Relaxed structures from a DFT study of interstitial Ga near the interface of amorphous HfO2 on amorphous InGaZn4O7

They can include metastable forms and reference structures, such as a clean host or a free molecule. Learned potentials proposed many of the starting structures, and made any amorphous part.

A periodic cell (Ga23Hf80In22O314Zn88, charge +1), relaxed in HSE06:
527
Lattice="11 11 0 -11 11 0 0 0 26.5684" pbc="T T T"
O -6.565 8.623 0.031
O 4.518 8.669 0.125
O -1.118 20.85 0.424
O 2.96 6.534 0.626
O -0.007 7.127 0.557
O 2.987 17.44 0.631
O -0.107 18.188 0.579
In 1.26 2.497 0.841
O -4.216 9.01 0.881
O -1.286 9.509 0.895
In 1.356 13.627 0.855
O 6.887 9.129 0.997
Zn 0.088 10.861 0.988
Zn -3.669 7.142 1.093
O 1.888 10.056 1.129
Zn -3.725 18.186 1.086
O -4.791 5.573 1.245
Zn 2.826 8.421 1.326
O -4.866 16.598 1.319
O -0.67 1.704 1.44
O 1.306 4.485 1.447
Zn -7.989 8.325 1.397
O -9.018 9.907 1.42
Zn -5.121 12.822 1.412
O -5.861 11.01 1.469
O 5.14 11.089 1.462
Zn 5.744 12.972 1.5
O 1.213 15.585 1.483
In -3.014 10.537 1.57
Zn 4.394 16.767 1.95
Zn 0.184 20.952 1.903
Zn 4.359 6.018 1.956
In 8.017 10.584 2.024
Zn 3.252 11.159 2.035
O -0.227 12.62 2.01
Zn -0.839 7.91 2.188
Zn -7.682 11.113 2.157
O -3.266 12.459 2.296
Zn -0.862 18.445 2.312
Zn 5.385 9.23 2.379
Zn -5.441 9.209 2.472
O 7.43 12.66 2.494
O -8.642 12.803 2.5
O 2.515 12.918 2.462
O -5.747 14.261 2.545
O 5.066 14.56 2.461
O -2.195 4.209 2.626
Ga -1.9 2.424 2.672
Zn -4.178 4.392 2.694
O -2.211 15.134 2.726
Zn -4.207 15.392 2.721
O -2.593 7.276 2.78
O -6.621 7.736 2.758
O 4.136 7.857 2.791
Ga -1.784 13.377 2.792
O -2.687 18.177 2.855
Zn 1.426 5.198 3.201
Zn 1.449 16.153 3.267
O 3.408 5.474 3.624
O -3.928 9.986 3.56
O -0.345 20.063 3.577
O 0.069 6.514 3.661
O 6.685 9.832 3.732
Zn 0.899 12.842 3.722
In -7.371 14.206 3.722
O 3.371 16.484 3.695
In 3.61 14.234 3.811
O 0.038 17.369 3.793
Zn 0.91 1.835 3.87
O -0.746 9.176 3.926
O -6.962 10.478 3.942
O 3.801 10.658 3.916
In -2.016 5.705 4.114
Zn 9.537 10.827 4.199
O -1.015 1.916 4.287
In -2.09 16.605 4.255
O 1.681 3.573 4.431
Zn 7.694 8.409 4.399
Zn -2.812 8.647 4.392
Zn -5.22 11.232 4.397
Zn 5.58 11.26 4.427
Ga 3.793 18.155 4.442
Ga 3.632 7.141 4.503
O -1.119 12.879 4.51
O 1.627 14.518 4.489
O -3.985 4.887 4.607
O 2.148 8.35 4.614
O -4.062 15.851 4.649
Zn -0.918 10.936 4.74
O 2.297 19.297 4.653
Ga 0.36 7.936 4.8
Ga 0.503 18.899 4.765
O -6.09 13.053 5.029
O 4.944 13.121 5.017
O -9.58 11.33 5.115
O 1.193 11.323 5.11
Ga -8.207 10.039 5.177
Ga 2.656 10.059 5.157
Zn -4.752 14.334 5.541
Zn 6.339 14.372 5.509
O 5.036 7.442 5.639
O -2.749 7.184 5.661
O -5.926 7.412 5.701
O -2.85 18.135 5.706
O -1.022 4.931 5.839
Zn 0.968 4.662 5.938
Zn -1.453 3.006 5.997
O 8.888 10.515 5.989
Zn 0.901 15.638 5.988
O -1.096 15.912 5.962
Zn -4.499 6.136 6.112
O -2.116 10.443 6.158
Zn -1.513 14.001 6.163
Zn -4.604 17.1 6.178
O 2.243 6.033 6.408
O -4.994 10.867 6.37
O 5.943 10.903 6.4
O -0.027 18.948 6.503
O 0.016 7.92 6.591
O 2.138 16.965 6.553
Ga 1.17 1.282 6.674
Ga 1.138 12.34 6.68
O 7.747 13.426 6.672
Zn -5.643 8.997 6.794
Zn 5.296 9.022 6.766
O 3.294 9.6 6.848
Zn -6.385 12.261 6.787
Zn 4.622 12.361 6.789
O -3.311 13.421 6.765
O 0.394 2.921 6.893
O -7.598 9.645 6.89
Ga 7.649 11.526 6.891
O -5.711 15.508 6.941
O 5.311 15.506 6.91
Ga -3.351 11.513 6.978
O 0.355 13.945 6.985
Zn -0.886 20.604 7.217
In -1.576 6.545 7.317
Zn -0.861 9.554 7.391
O 2.81 12.183 7.424
In -1.603 17.584 7.359
Zn 3.61 5.241 7.533
O -8.18 12.186 7.498
Zn 3.646 16.254 7.525
Zn 1.866 7.545 7.649
O 0.143 0.21 7.747
Zn 1.827 18.479 7.72
O 0.145 11.233 7.762
O -3.411 5.536 7.985
O -3.428 16.525 8.028
O 6.296 8.342 8.35
O -4.665 8.347 8.387
In 6.546 14.679 8.448
Ga -8.336 10.435 8.489
Ga 2.636 10.452 8.461
O -5.766 13.002 8.509
O 5.224 13.04 8.516
In -4.461 14.65 8.463
Zn 0.594 3.849 8.695
O -0.344 5.556 8.72
O 7.696 11.257 8.7
O -1.64 19.424 8.676
O -1.624 8.372 8.776
O -3.31 11.256 8.78
Zn 0.622 14.904 8.76
O -0.34 16.607 8.756
O 1.498 20.014 8.849
O 2.555 4.116 8.947
O 3.471 6.867 8.9
O 1.478 9.043 8.859
O 3.515 17.861 8.915
O 2.58 15.12 8.984
Zn -7.705 13.328 9.226
Zn 3.297 13.337 9.246
Ga 0.246 0.888 9.46
Zn -6.381 8.345 9.5
Zn 4.597 8.347 9.473
Ga 0.243 11.915 9.477
In -4.272 6.467 9.63
O -6.811 10.238 9.632
O 4.179 10.25 9.582
Zn -5.272 11.53 9.645
Zn 5.738 11.523 9.577
In -4.303 17.442 9.66
O -0.333 2.554 9.81
In -3.304 9.34 9.83
In 7.674 9.341 9.762
O -0.323 13.582 9.84
O -8.972 11.713 9.876
O 2.042 11.748 9.851
O -5.676 15.873 10.062
O 5.371 15.884 10.062
In -0.109 19.92 10.219
In -0.068 8.93 10.302
O 10.099 10.845 10.381
O -0.882 10.859 10.41
Zn 8.269 12.343 10.4
O -3.644 14.118 10.427
O 7.371 14.109 10.397
In 3.278 5.487 10.479
Ga -0.731 5.913 10.456
Zn -2.751 12.353 10.455
In 3.328 16.487 10.497
Ga -0.744 16.921 10.497
O -2.576 6.111 10.878
O -4.936 7.989 10.887
O 6.027 7.984 10.863
O -2.593 17.104 10.898
O -6.934 13.075 11.048
O 0.518 7.11 11.066
O -4.095 10.98 11.115
O 6.902 10.978 11.054
O 4.074 13.074 11.064
O 0.484 18.151 11.077
Zn -5.44 14.33 11.386
Zn 5.583 14.318 11.382
O -2.103 19.845 11.447
O -2.066 8.858 11.506
In 3.332 10.973 11.533
Zn -2.579 4.259 11.628
In -7.674 10.97 11.556
O -0.582 4.545 11.702
Zn -2.583 15.256 11.655
O -0.579 15.555 11.733
Zn -0.238 2.616 11.77
Zn -0.238 13.624 11.795
O 1.6 9.797 11.94
O -9.4 9.814 11.969
O 2.285 4.593 12.101
O 3.701 6.888 12.107
O 2.302 15.601 12.115
O 3.702 17.918 12.09
Zn 2.049 7.948 12.175
Zn 9.409 10.587 12.223
Zn 2.035 18.96 12.161
Zn -1.586 10.613 12.255
O -1.92 12.598 12.312
O 9.078 12.58 12.278
Zn -8.248 13.667 12.413
Zn 2.753 13.666 12.419
Zn -2.705 7.375 12.552
Ga 5.151 7.945 12.586
Ga -5.842 7.951 12.595
O -6.284 9.741 12.613
O 4.71 9.735 12.578
Zn -2.709 18.39 12.552
Zn 6.371 10.781 12.911
O 1.022 1.843 12.98
Zn -4.627 10.786 12.962
O 1.025 12.833 12.987
Zn 0.544 5.45 13.071
Zn 0.577 16.439 13.088
O -5.851 15.01 13.181
O 5.148 15.008 13.177
O -4.461 7.028 13.437
O 6.534 7.028 13.43
O 3.724 11.933 13.468
O -7.266 11.951 13.47
O -2.818 4.095 13.556
Zn 3.488 5.127 13.617
O -2.815 15.102 13.581
Zn 3.492 16.107 13.647
Zn -9.961 10.862 13.692
Zn 1.054 10.862 13.695
O 1.382 7.123 13.788
O -4.449 12.621 13.797
O 6.538 12.611 13.763
Ga 8.267 13.265 13.837
O 1.395 18.122 13.784
O -1.446 6.657 13.885
O -0.792 9.979 13.89
Ga -2.723 13.274 13.884
O -1.458 17.668 13.889
O -0.807 20.968 13.866
Zn -4.504 5.081 13.985
Zn -4.51 16.085 13.993
Zn -0.26 8.125 14.341
O -3.821 9.593 14.296
O 7.163 9.599 14.272
Zn -0.25 19.123 14.319
O 2.967 3.211 14.415
O 2.961 14.195 14.422
O -0.067 4.271 14.644
Zn -6.923 10.27 14.62
Zn 4.077 10.266 14.612
O -0.062 15.273 14.647
O -6.482 8.205 14.74
O 4.513 8.215 14.728
Hf -6.184 13.244 14.683
Hf 4.813 13.232 14.68
O -8.811 9.738 14.912
O 2.186 9.729 14.9
Hf 1.145 2.7 14.978
Hf 1.136 13.689 14.993
O -1.676 12.542 15.203
O 9.287 12.527 15.171
Hf -1.714 16.262 15.349
Hf -1.711 5.267 15.358
O 3.119 5.769 15.436
Hf 2.572 7.721 15.425
Hf -2.249 10.336 15.383
Hf 8.734 10.34 15.36
Hf 2.581 18.719 15.428
Hf -4.482 7.849 15.529
Hf 6.503 7.851 15.526
O 3.109 16.762 15.455
O -3.72 5.898 15.617
O -10.038 11.871 15.597
O 0.983 11.859 15.608
O -3.724 16.903 15.622
O -6.224 11.703 16.03
O 4.779 11.699 16.03
O -5.868 14.785 16.042
O 5.118 14.773 16.038
O -2.515 8.352 16.116
O -2.535 19.359 16.104
O -2.792 3.774 16.244
O 0.646 7.96 16.169
O 0.645 18.965 16.153
O -2.79 14.772 16.254
O -3.46 11.484 16.537
O -0.749 10.01 16.634
O 7.541 11.466 16.557
O -0.762 21.015 16.611
O 1.847 3.322 16.807
O 1.831 14.309 16.815
Hf -9.696 10.283 16.854
Hf 1.314 10.284 16.869
O -5.589 6.577 17.026
O 5.396 6.581 17.019
O -5.117 9.115 17.001
O 5.87 9.111 17.006
Hf 3.408 4.632 17.102
O -1.166 6.039 17.141
Hf 3.398 15.613 17.119
O -1.172 17.036 17.135
O -8.097 8.76 17.206
O 2.901 8.777 17.196
Hf -2.259 13.071 17.245
Hf 8.741 13.075 17.212
Hf -4.393 4.718 17.378
Hf -4.387 15.73 17.379
Hf -0.918 19.052 17.433
Hf -0.903 8.053 17.468
Hf -5.136 11.081 17.658
Hf 5.855 11.071 17.668
O -0.731 3.514 18.053
O -9.049 11.7 18.063
O 1.963 11.694 18.088
O -0.733 14.514 18.077
Hf -6.506 7.935 18.185
Hf 4.47 7.936 18.185
O -0.835 1.043 18.288
O 2.983 6.224 18.288
O -0.821 12.043 18.301
O 7.257 13.849 18.33
O 3 17.209 18.31
O -3.731 13.901 18.352
Hf 0.935 2.312 18.494
Hf 0.928 13.297 18.521
O 4.9 15.249 18.497
O -6.099 15.272 18.495
O 0.31 20.403 18.629
O 0.321 9.416 18.66
O -3.302 5.805 18.751
O -3.296 16.845 18.77
O -2.248 8.686 18.92
O -2.242 19.661 18.906
O -6.23 9.885 18.967
O 4.748 9.877 18.98
O -3.463 11.332 18.99
O 7.51 11.275 19.017
O 2.343 3.799 19.217
Hf -1.434 5.094 19.177
O -5.894 12.501 19.203
O 5.112 12.476 19.231
O 2.348 14.784 19.205
Hf -1.416 16.095 19.192
O 0.34 6.884 19.352
O 0.357 17.871 19.352
Hf 9.384 10.604 19.528
Hf -1.611 10.617 19.581
O -5.331 7.443 19.83
O 5.648 7.411 19.814
Hf 1.889 5.694 20.054
Hf -6.792 14.234 20.08
Hf 4.201 14.215 20.087
Hf 1.896 16.672 20.062
Hf -3.325 18.631 20.241
Hf -3.309 7.692 20.294
Hf -3.766 13.004 20.318
Hf 7.227 12.969 20.313
Hf 1.098 19.744 20.326
O -2.328 3.62 20.363
Hf 1.087 8.77 20.364
O -2.327 14.653 20.399
O 0.677 1.995 20.503
O -8.57 10.291 20.52
Hf -6.614 10.979 20.546
O 0.67 12.994 20.534
O 2.804 7.598 20.559
O 2.424 10.303 20.604
Hf 4.379 10.961 20.574
O 2.811 18.569 20.586
O -0.026 4.673 20.724
O -0.017 15.671 20.723
O -1.987 12.141 20.845
O 9.014 12.102 20.841
O -1.964 6.411 20.905
O -1.964 17.405 20.923
O -0.083 21.332 21.026
O 3.63 5.064 21.134
O -0.087 10.351 21.071
O -5.088 14.42 21.113
O 5.924 14.416 21.093
O -7.65 12.656 21.181
O 3.365 12.654 21.217
O 3.585 15.97 21.177
O -2.606 9.536 21.294
O 8.344 9.491 21.261
O -4.808 11.531 21.413
Hf -0.942 2.723 21.527
O 6.182 11.508 21.462
Hf 4.705 7.37 21.634
Hf -0.949 13.74 21.567
Hf -6.285 7.439 21.655
Hf -9.379 11.672 21.811
O 4.754 9.423 21.899
O -6.245 9.469 21.895
Hf 1.612 11.706 21.873
O 6.733 7.921 22.134
O -4.245 8.009 22.148
O -0.019 8.01 22.081
O -0.004 19.015 22.052
O 1.452 5.998 22.29
O 1.431 16.971 22.306
Hf -0.708 5.895 22.412
Hf -0.726 16.897 22.441
O -5.23 5.916 22.581
O 7.856 13.543 22.637
O 5.684 5.861 22.672
Hf 6.652 9.97 22.673
Hf -4.344 10.062 22.696
O -3.126 13.539 22.674
Hf 9.858 9.86 22.753
O -0.104 1.209 22.896
Hf -1.063 9.89 22.875
O -0.136 12.18 22.948
Hf 6.559 15.131 22.913
O 1.885 3.405 23.02
O -9.162 9.737 23.002
O 1.788 14.286 22.997
Hf -4.417 15.075 22.968
Hf 3.128 4.828 23.125
O 1.653 9.764 23.07
Hf 2.994 15.721 23.126
O -0.658 3.914 23.182
O -0.666 14.965 23.191
O 3.575 7.267 23.348
O -2.666 5.53 23.388
O -2.714 16.512 23.422
O 3.584 18.27 23.351
Hf 1.552 7.753 23.479
O 8.302 10.914 23.503
Hf 1.555 18.754 23.459
O -2.675 10.912 23.563
O 4.675 14.514 23.634
O -6.326 14.506 23.654
O -2.114 8.306 23.803
O 2.344 12.028 23.847
O -8.666 12.057 23.778
O -2.174 19.299 23.759
Hf -3.832 7.118 24.081
Hf -3.869 18.083 24.097
O -5.246 11.63 24.236
O 5.832 11.628 24.331
Hf 0.672 2.534 24.383
O 0.01 6.727 24.497
O -4.862 8.932 24.471
O 6.132 8.936 24.503
Hf 7.669 12.563 24.509
Hf 0.581 13.477 24.486
O -0.025 17.744 24.496
O -0.136 20.63 24.532
Hf -3.222 12.53 24.651
O -0.173 9.684 24.786
Zn -1.807 4.222 24.854
O 2.532 5.676 24.887
Hf -6.942 12.923 24.858
Hf 4.05 12.944 24.885
O 7.285 14.628 24.91
Zn -1.822 15.144 24.879
O 2.463 16.679 24.852
Hf -9.13 10.436 24.996
O -3.782 14.61 24.969
O -1.437 1.974 25.119
Hf 1.896 10.461 25.117
O -1.431 13.136 25.098
O -5.363 6.134 25.18
O 5.628 6.156 25.262
O 2.216 8.427 25.29
O 2.138 19.394 25.301
Hf -7.067 7.136 25.442
Hf 3.949 7.212 25.472
Hf -1.138 19.18 25.595
O 2.382 2.841 25.683
O -0.006 4.09 25.71
Hf -1.117 8.11 25.659
O -7.322 11.045 25.717
O 3.773 11.052 25.718
O 2.447 13.927 25.662
O 0.041 15.128 25.75
O 0.701 0.863 25.923
O -2.779 7.009 25.9
O -2.808 18.098 25.925
Hf -5.408 10.214 26.02
Hf 5.72 10.252 26.106
O 0.81 11.961 26.052
Zn 6.012 15.447 26.209
O -3.682 11.408 26.305
O 7.685 11.457 26.334
O 5.221 13.643 26.324
Zn -5.074 15.43 26.252
Hf 1.116 5.645 26.377
Ga 9.813 11.679 26.442
O -5.861 13.635 26.354
Hf 1.088 16.723 26.375
